Simulation summary

Within r2SCAN-L, δ-Sb2Te is found to have a density of states within about 0.4 eV of the Fermi level of 0.168 states/eV per atom.